We ran r2SCAN+rVV10 on a Br atom (bonded to 3 W of the surface; one of 2 alike) of reacted TiBr4 (split into Br2Ti (on W) and 2 × Br (on W)) on clean W(110) surface (at a coverage of 0.88/nm²) (remark: other products may be lower) and found that its d_min(Br_ads–W_surf) is 2.66 Å, its longest Br–W(surf) bond length is 2.74 Å and its z coordinate relative to the highest non-hydrogen atom of the slab without adsorbate is 2.1 Å.